First-principles data

monoclinic Cs2Cu3SbF11 in Cm, no. 8
functional: r2SCAN+U
computed least direct gap: 2.32 eV

monoclinic Cr5Co3P4 in Pm, no. 6
functional: DFT-r2SCAN
computed band gap: 0.00 eV

orthorhombic Mn3As in Cmcm, no. 63
functional: r2SCAN+rVV10
largest atomic moment: 3.85 μB
magnetisation: 0.00 T
size of the spin polarisation at Fermi level: 0.00 %

FeGa2Sn in Pccn
functional: DFT-r2SCAN
largest atomic moment: 1.20 μB
magnetisation: 0.00 T
lead of parallel spins over the best other order: -81 meV per magnetic atom

monoclinic Cu5Al3Cr2O10 in C2/m, no. 12
functional: r2SCAN+U
density: 5.33 g/cm³
energy above competing phases: 7 meV/atom

(103)-oriented orthorhombic NiFe2O4 surface in Ima2, no. 46
functional: r2SCAN+U
remark: may be polar
surface energy: 1.45 J/m²

tetragonal Y4CoSi2 in I4/mmm, no. 139
functional: DFT-r2SCAN
energy of formation: -0.31 eV per atom

trigonal Sr2Th4H13 in P3m1, no. 156
functional: DFT-r2SCAN
density: 7.19 g/cm³
energy above competing phases: 3 meV/atom
cohesive energy: 3.64 eV/atom
states at Fermi level: 0.23 per eV per atom

tetragonal Ac2CoN2 in I4/mmm, no. 139
functional: DFT-r2SCAN
volume: 19.1 Å³ per atom

TiTaO4 in P-1
functional: r2SCAN+U
energy of formation: -3.24 eV per atom

orthorhombic Co2IrO4 in Imma, no. 74
functional: r2SCAN+U
net moment: 0.00 μB per atom

trigonal Ga2V3S6 in P-3m1, no. 164
functional: DFT-r2SCAN
shear modulus: 21 GPa
Young's modulus: 53 GPa

trigonal HfCo6Pd8 in P-3, no. 147
functional: DFT-r2SCAN
volume: 13.7 Å³ per atom

orthorhombic Zn3NiS5 in Pmn2_1, no. 31
functional: r2SCAN+rVV10
volume: 18.1 Å³ per atom

tetragonal Ba2BiCoO5 in I4/mmm, no. 139
functional: r2SCAN+U
largest atomic moment: 1.99 μB
magnetisation: 0.00 T
lead of parallel spins over the best other order: -21 meV per magnetic atom

triclinic Cu2RuO4 in P-1, no. 2
functional: DFT-r2SCAN
computed band gap: 0.14 eV

orthorhombic Cr2FeP3 in Pnma, no. 62
functional: DFT-PBEsol
volume: 11.4 Å³ per atom

rhombohedral La8Ti5Tc3O28 in R-3m, no. 166
functional: r2SCAN+U
largest atomic moment: 1.72 μB
magnetisation: 0.00 T
lead of parallel spins over the best other order: -35 meV per magnetic atom

tetragonal MnMoO4 in P-42_1m, no. 113
functional: r2SCAN+U
density: 5.48 g/cm³
states at Fermi level: 0.012 per eV per atom
measured: MnMoO4 (α, C2/m): density 4.02 g/cm³

monoclinic Ru2VO4F2 in Pc, no. 7
functional: r2SCAN+U
energy of formation: -1.86 eV per atom

AgI in Fm-3m
functional: the relaxation of a second structure type (r2SCAN)
computed change of the functional's gap to the zinc-blende form: 0.63 eV
change of volume to the zinc-blende form: 23.6 %

orthorhombic CoRu2S6 in Pbca, no. 61
functional: r2SCAN+rVV10
energy of formation: -0.65 eV per atom

rhombohedral Nb7S9 in R3, no. 146
functional: r2SCAN+rVV10
mean voltage with Li down to 0.05 V: 1.12 V
capacity for Li down to 0.05 V: 514 mAh/g
change of volume with Li down to 0.05 V: 94 %

trigonal Hf3WN6 in P-31c, no. 163
functional: DFT-r2SCAN
net moment: 0.00 μB per atom

tetragonal IrCu2Ag in P4/nmm, no. 129
functional: PET-MAD, harmonic, on a structure that the potential relaxed and DFT didn't
lowest optical phonon at Γ (negative if imaginary) by a learned potential: 5 cm⁻¹
highest phonon at Γ without the LO shift by a learned potential: 246 cm⁻¹
lowest phonon among the waves that double the cell (negative if imaginary) by a learned potential: -20 cm⁻¹
most imaginary phonon (negative, or 0 if there is none) by a learned potential: -20 cm⁻¹
top of the phonon spectrum by a learned potential: 254 cm⁻¹

Ni2TiTe3 in P21/m
functional: r2SCAN+rVV10
energy of formation: -0.47 eV per atom

cubic ordered Hf0.125Ti0.875 in Im-3m, no. 229, u: 4.6, double counting: fixed, bands: pbesol, kelvin: 600
functional: PBEsol+DMFT at 600 K with U = 4.6 eV and a fixed double counting
magnetic ions' share of the states at the poorer edge of the gap by DMFT, taken as 0 if there is no gap or a wide band sets it: 0.00 %

SnNb2O5 in P21/c
functional: r2SCAN+rVV10
density: 5.90 g/cm³
energy above competing phases: 88 meV/atom
cohesive energy: 6.38 eV/atom

monoclinic LiMg2Si4N7 in P2_1, no. 4
functional: DFT-HSE06
energy of formation: -1.20 eV per atom

orthorhombic Y2Rh2IrAuHg2 in Pmmm, no. 47
functional: r2SCAN+rVV10
density: 13.43 g/cm³
cohesive energy: 4.71 eV/atom
states at Fermi level: 0.199 per eV per atom

triclinic LaAg5In2 in P1, no. 1
functional: DFT-r2SCAN
volume: 21.3 Å³ per atom

Mn2NbSi in Fm-3m, double counting: fixed, bands: r2scan, kelvin: 600
functional: r2SCAN+DMFT at 600 K with a fixed double counting, paramagnetic
paramagnet's gap by DMFT: 0.0 eV
mass enhancement by DMFT: 1.46
electronic heat capacity coefficient γ by DMFT, per formula unit: 16.8 mJ/(mol K²)
paramagnet's largest lasting local moment along one axis by DMFT: 0.41 μB
largest instantaneous local moment along one axis by DMFT: 1.82 μB